formula, symmetry, system, theory, remark, result
YAlTa2O8, "P2, No. 3", -, SevenNet-0 (machine-learned potential), -, Voigt–Reuss–Hill shear modulus 42.22 GPa; aggregate Young's modulus Y (VRH) 117.0 GPa; ν_H 0.386; longitudinal sound velocity v_l (polycrystalline) 5.669 km s⁻¹; shear sound speed (polycrystalline) 2.443 km s⁻¹; θ_D from elastic constants 360.5 K
Mn6Fe3Co2Ni, "Cm, No. 8", +0.5% biaxial strain in the (001) plane, r²SCAN, -, density of states N(E) averaged over approximately E_F ± 0.4 eV 1.280 states/eV per atom; strain-induced change in total energy 0.882 meV/atom; average in-plane stress (tensile positive) 2.623 GPa
FeGa4Al, I4/mcm, +3% uniaxial strain along [110], MACE-MPA-0 (machine-learned potential), -, strain-induced change in total energy 4.627 meV/atom; σ_uniaxial (tensile > 0) 3.144 GPa
FePdSb, "P4/nmm, No. 129", -, rVV10, without LO-TO splitting, highest Γ-point phonon frequency 224 cm^-1
SrSnF6, "R-3m, No. 166", -, vdW-DF2, -, formation energy -3.2 eV atom⁻¹
Mg3Cd2HgSe6, P3m1, at 2 GPa, HSE, -, ΔV/V -3.659 %
K2SI3Br3, Fmm2, -, SCAN, -, cell volume per atom 35 Å³ per atom
AlBN2, "Pmm2, No. 25", -, rev-vdW-DF2, -, conduction-band effective mass 0.48 mₑ
Mn5Co, "Cmmm, No. 65", -, MEAM (force field), -, Voigt–Reuss–Hill shear modulus 43.69 GPa; aggregate Young's modulus Y (VRH) 119.3 GPa; ν_H 0.366; longitudinal sound velocity v_l (polycrystalline) 5.203 km s⁻¹; shear sound speed (polycrystalline) 2.393 km s⁻¹; θ_D from elastic constants 349.6 K
δ-Ni2Al3, -, -, PBEsol+DMFT, -, maximum long-time d-shell magnetic moment in the paramagnetic phase 0.034 μ_B; largest equal-time local magnetic moment of any d shell 0.939 μ_B; effective mass enhancement 1.099
Hf2CoSi2, C2/m, +1.5% biaxial strain in the (001) plane, BEEF-vdW, -, density of states N(E) averaged over approximately E_F ± 0.2 eV 0.663 states/eV per atom
C14H22CuN4, "P-1, No. 2", -, rVV10, doubtful, m_h* (harmonic average over directions) 6.714 mₑ
Ga2SSe2, "P-3m1, No. 164", -, HSE12, -, calculated band gap E_g 0.7 eV
Zn6S2SeTe3, "P3m1, No. 156", -, PET-OMat-S (machine-learned potential), -, bulk modulus K 50 GPa
FeCu3C6N6, "P-31m, No. 162", on the lattice of FeAg3C6N6, r²SCAN, -, magnetization M 0.1 Bohr magnetons per atom
BaSnZrTiO6, P4mm, "-2.25% biaxial strain in the (001) plane, other dimensions held", r²SCAN, -, strain-induced change in total energy 16.32 meV/atom; average in-plane stress (tensile positive) -8.258 GPa